First-principles data

α-cristobalite SiO2(101) with 4.9 single silanols per nm², band of the bend of OH bonded to Si (mixed with the Si-O stretch of OH bonded to Si; motion of the slab's own bonds; the 2nd highest in wavenumber of 3 such; one mode per cell) at the reacting site after the step Hf-O-H* + ZnEt2 → Hf-O-ZnEt* + C2H6 (earlier: HfCl4 binds at O-H and loses Cl as HCl, then H2O replaces the grafted group's Cl with OH, releasing HCl (three times)), 1.6 nm² cell
functional: DFT-PBEsol
remark: not checked against measurements; another conformer than in r2SCAN+rVV10; the product may have lower forms; rough, from few k-points
in-plane infrared intensity Ix + Iy per cell: 30 km/mol

hydroxylated (001) face of monoclinic-phase HfO2 with bridge-bonded OH at an areal density of 7.6 nm⁻², band of the bend of OH bonded to two Hf (the highest in wavenumber of 4 such; 2 modes per cell) at the reacting site after the step O-H* + O-HfCl3* → (O)2HfCl2* + HCl (earlier: HfCl4 binds at O-H and loses Cl as HCl; one surface proton had also moved), 1.1 nm² cell
functional: DFT-PBEsol
remark: not checked against measurements; the product may have lower forms
IR intensity per cell with the field normal to the surface: 0.2 km/mol

(0001) face of beta-Si3N4 carrying 6.0 NH2 sites and 6.0 NH sites per nm², band of the wag of NH2 bonded to Hf and Si (the higher in wavenumber of 2 such; one mode per cell) at the reacting site after the step N-H* + N-Hf(NH2)3* → (N)2Hf(NH2)2* + NH3 (earlier: HfCl4 binds at N-H and loses Cl as HCl, then NH3 replaces the grafted group's Cl with NH2, releasing HCl (three times)), 1.5 nm² cell
functional: DFT-PBEsol
remark: not checked against measurements; the product may have lower forms
IR intensity per cell with the field normal to the surface: 0.8 km/mol

Si(110) covered with hydrogen except at the reacting site, band of the Si-H stretch of SiH bonded to three Si (3 modes per cell) at the reacting site after the step SiHCl3(g) → SiHCl2* + Cl* (at two bonded surface atoms (bare Si and bare Si)), 1.3 nm² cell
functional: r²SCAN+rVV10
remark: not checked against measurements; the product may have lower forms
IR intensity per cell with the field normal to the surface: 13 km/mol

adsorbate-free amorphous InGaZnO4, band of the Al-O stretch of O bonded to Al and two Zn (one mode per cell) at the reacting site after the step AlMe2* → AlMe* + Me* (earlier: AlMe3 monomer dissociates at its bond to Me), 1.2 nm² cell
functional: DFT-PBEsol
remark: not checked against measurements; one small patch, and a learned potential made the glass; the product may have lower forms
IR intensity per cell with the field normal to the surface: 67 km/mol

bare Ru(0001), band of the rock of CH3 bonded to Al (mixed with the Al-C stretch of CH3 bonded to Al; the higher in wavenumber of 2 such; one mode per cell) at the reacting site after the step AlMe3 → AlMe2* + Me*, 1.0 nm² cell
functional: r²SCAN+rVV10
remark: not checked against measurements; the product may have lower forms
IR intensity per cell with the field normal to the surface: 24 km/mol

Si0.5Ge0.5(100)-(2×1):H (one H bonded to each dimer atom), band of the antisymmetric Hf-N stretch of N bonded to two C and Hf (mixed with the rock of CH3 bonded to N; symmetric N-C stretch of CH3 bonded to N; 2 modes per cell) at the reacting site after the step Si-H* + Hf(NMe2)4 → Si-Hf(NMe2)3* + HNMe2, 1.2 nm² cell
functional: rev-vdW-DF2
remark: not checked against measurements; one random arrangement of the alloy; the product may have lower forms
IR intensity per cell with the field normal to the surface: 0.1 km/mol

bare MgO(100) surface, band of the umbrella of CH3 bonded to Mg and Si (one mode per cell) at the reacting site after the step SiMe3(NMe2) → SiMe3* + NMe2*, 1.4 nm² cell
functional: rev-vdW-DF2
remark: not checked against measurements; the product may have lower forms
IR intensity per cell with the field normal to the surface: 2.4 km/mol